Calculated properties

r²SCAN with spin–orbit coupling run on InAlTe3 in Cc finished: bandgap (r2SCAN, SOC included) = 1.08 eV
r²SCAN with spin–orbit coupling run on CsCuTeBr6 in C2 finished: bandgap (r2SCAN, SOC included) = 1.10 eV
r²SCAN with spin–orbit coupling run on Ca4CuP3 in P63/mmc finished: bandgap (r2SCAN, SOC included) = 0.85 eV
r²SCAN with spin–orbit coupling run on GaPbCl3 in No. 12 finished: bandgap (r2SCAN, SOC included) = 2.63 eV
r²SCAN with spin–orbit coupling run on Ag2YIO6 in No. 148 finished: bandgap (r2SCAN, SOC included) = 1.74 eV
r²SCAN with spin–orbit coupling run on NiK2Se2 in No. 71 finished: bandgap (r2SCAN, SOC included) = 0.74 eV
r²SCAN with spin–orbit coupling run on YRbGeS4 in No. 11 finished: bandgap (r2SCAN, SOC included) = 2.52 eV
r²SCAN with spin–orbit coupling run on C13H16N2O3 in No. 2 finished: bandgap (r2SCAN, SOC included) = 3.27 eV
r²SCAN with spin–orbit coupling run on C8H9BrF3NO in No. 1 finished: bandgap (r2SCAN, SOC included) = 4.34 eV
r²SCAN with spin–orbit coupling run on La3Cd2Sb3O14 in R-3m finished: bandgap (r2SCAN, SOC included) = 2.73 eV
r²SCAN with spin–orbit coupling run on AlBaNaF6 in No. 33 finished: bandgap (r2SCAN, SOC included) = 8.11 eV
r²SCAN with spin–orbit coupling run on SrBr2 in No. 62 finished: bandgap (r2SCAN, SOC included) = 5.13 eV